DFT results

Heusler Co2MnGa (Fm-3m) by SCAN+rVV10 → electronic DOS in a window of about ±0.4 eV centered on the Fermi energy 0.748 states/eV per atom, spin polarization ratio near the Fermi energy 19.36 %, maximum site-projected spin moment 2.919 Bohr magnetons; vs experiment: ordered moment = 3 μB (L21, for Mn)
CoAl4 (I4/mmm) by r2SCAN → electronic DOS in a window of about ±0.4 eV centered on the Fermi energy 0.407 states/eV per atom
hexagonal Co$_{3}$SrB$_{2}$ (P6/mmm), Va$_{\mathrm{B}}^{×}$, 36-atom cell by PBEsol → electronic DOS in a window of about ±0.4 eV centered on the Fermi energy 0.688 states/eV per atom
rhombohedral LaYSbBi (R3m), Zr$_{\mathrm{La}}$, 14.3% Zr by r2SCAN+SOC → electronic DOS in a window of about ±0.4 eV centered on the Fermi energy 0.201 states/eV per atom
BaSrZn6In (P3m1) by PBEsol → electronic DOS in a window of about ±0.4 eV centered on the Fermi energy 0.483 states/eV per atom, G$_{H}$ 14.52 GPa, VRH-averaged elastic modulus E 39.58 GPa, maximum zone-centre phonon frequency ω$_{max}$ of the modelled cell 165.5 cm^-1, ν (Hill average) 0.363, longitudinal wave speed c$_{L}$ in a polycrystal 3.262 km s⁻¹
tetragonal Sn$_{3}$Y$_{4}$La$_{2}$O$_{2}$ (I4/mmm), Y$_{\mathrm{Sn}}^{×}$ (9-fold site), 33-atom cell by WC → electronic DOS in a window of about ±0.4 eV centered on the Fermi energy 0.585 states/eV per atom
orthorhombic MoNbTa$_{2}$S$_{8}$ (Pmm2), Va$_{\mathrm{S}}^{×}$ (next to 1 Nb and 2 Ta), 24-atom cell by r2SCAN+D3(BJ) → electronic DOS in a window of about ±0.4 eV centered on the Fermi energy 0.384 states/eV per atom
tetragonal Al$_{4}$GaAg$_{3}$La$_{2}$ (P$\bar{4}$m2) by HSE06 → electronic DOS in a window of about ±0.4 eV centered on the Fermi energy 0.388 states/eV per atom
PuSrO4 (R-3m), Nb atom occupying a Pu lattice site, on 1 of 4 sublattice sites by r2SCAN (remark: doubtful) → electronic DOS in a window of about ±0.4 eV centered on the Fermi energy 0.029 states/eV per atom, spin polarization ratio near the Fermi energy 92.48 %
triclinic Al$_{3}$Ba$_{2}$ (P$\bar{1}$), Hg$_{\mathrm{Al}}$ (site 1 of 2), 1 in 18 by PBEsol → electronic DOS in a window of about ±0.4 eV centered on the Fermi energy 0.628 states/eV per atom
SnZr2STe4Se (Cm) by WC → electronic DOS in a window of about ±0.4 eV centered on the Fermi energy 0.462 states/eV per atom
CaRhN (P42/mmc) by LDA → electronic DOS in a window of about ±0.4 eV centered on the Fermi energy 0.430 states/eV per atom
Sc2RuAl3 (P63/mmc), Cd substituting for Al, 16.7% Cd by LDA (remark: doubtful: the average over energy may be far from the value at the Fermi level itself, and can even change the other way) → electronic DOS in a window of about ±0.4 eV centered on the Fermi energy 0.685 states/eV per atom
rhombohedral Sn$_{2}$Pd$_{3}$Mg$_{2}$ (R3m), Li$_{\mathrm{Pd}}$ (site 2 of 3), 1 in 12 by HSE12s → electronic DOS in a window of about ±0.4 eV centered on the Fermi energy 0.324 states/eV per atom
cubic GaAgScLa (F$\bar{4}$3m) by BLYP → electronic DOS in a window of about ±0.4 eV centered on the Fermi energy 0.990 states/eV per atom
Fe2TeSeS2 (Pm, No. 6) by r2SCAN+rVV10 → electronic DOS in a window of about ±0.4 eV centered on the Fermi energy 0.323 states/eV per atom
triclinic Ga$_{2}$In$_{4}$N$_{5}$As (P1), Va$_{\mathrm{N}}^{×}$ (site 4 of 5), 24-atom cell by PBEsol → electronic DOS in a window of about ±0.4 eV centered on the Fermi energy 0.173 states/eV per atom
monoclinic Rh$_{3}$La (C2/m), Ir$_{\mathrm{Rh}}$ (site 3 of 3), 1 in 27 by PBEsol → electronic DOS in a window of about ±0.4 eV centered on the Fermi energy 0.991 states/eV per atom
trigonal HgIr$_{2}$O$_{6}$ (P$\bar{3}$1m) by PBEsol+SOC → electronic DOS in a window of about ±0.4 eV centered on the Fermi energy 0.645 states/eV per atom, maximum site-projected spin moment 0.022 Bohr magnetons
Cu3AsS4 (P-43m) by BEEF-vdW → electronic DOS in a window of about ±0.4 eV centered on the Fermi energy 0.403 states/eV per atom
trigonal Pt$_{2}$TiSe$_{3}$Te$_{3}$ (P3m1), Ti$_{\mathrm{Te}}^{×}$ (site 3 of 3), 36-atom cell by rVV10 → electronic DOS in a window of about ±0.4 eV centered on the Fermi energy 0.570 states/eV per atom, spin polarization ratio near the Fermi energy 19.57 %, total magnetic moment per cell 1.085 Bohr magnetons, maximum site-projected spin moment 0.310 Bohr magnetons
MnZn6Ga6 (C2/m) by PBEsol → electronic DOS in a window of about ±0.4 eV centered on the Fermi energy 0.428 states/eV per atom, spin polarization ratio near the Fermi energy -24.87 %, maximum site-projected spin moment 2.330 Bohr magnetons
orthorhombic ZnPd$_{4}$La (Cmmm) by r2SCAN+SOC → electronic DOS in a window of about ±0.4 eV centered on the Fermi energy 0.349 states/eV per atom
cubic PtScRa$_{2}$O$_{6}$ (Fm$\bar{3}$m), Va$_{\mathrm{Pt}}^{×}$, 40-atom cell by MGGAC → electronic DOS in a window of about ±0.4 eV centered on the Fermi energy 0.719 states/eV per atom
HfAgZn (P4/nmm) by r2SCAN → electronic DOS in a window of about ±0.4 eV centered on the Fermi energy 0.507 states/eV per atom
tetragonal copper aluminate (I4$_{1}$/amd) by PBEsol+D3(BJ) → electronic DOS in a window of about ±0.4 eV centered on the Fermi energy 0.487 states/eV per atom, spin polarization ratio near the Fermi energy -68.99 %, maximum site-projected spin moment 0.635 Bohr magnetons
monoclinic RhRu$_{5}$ (C2/m) by r2SCAN → electronic DOS in a window of about ±0.4 eV centered on the Fermi energy 0.831 states/eV per atom
tetragonal Sn$_{2}$Ti$_{2}$Sc$_{2}$O (I4/mmm), N$_{\mathrm{O}}$, 1 in 5 by r2SCAN → electronic DOS in a window of about ±0.4 eV centered on the Fermi energy 0.818 states/eV per atom
Y5SnS4 (I4/m), C substituting for S, 1 in 12 by optB88-vdW → electronic DOS in a window of about ±0.4 eV centered on the Fermi energy 0.338 states/eV per atom
tetragonal Cu$_{3}$Hf$_{5}$ (P4/mmm), Hf$_{\mathrm{Cu}}^{×}$ (13-fold site), 32-atom cell by r2SCAN → electronic DOS in a window of about ±0.4 eV centered on the Fermi energy 0.779 states/eV per atom
Ir2Rh2Zn2AlIn (P-42m) by BEEF-vdW (remark: doubtful) → electronic DOS in a window of about ±0.4 eV centered on the Fermi energy 0.363 states/eV per atom
Ti2AlC MAX phase (P63/mmc), Sn substituting for Al, 5.56% Sn by HSEsol → electronic DOS in a window of about ±0.4 eV centered on the Fermi energy 0.269 states/eV per atom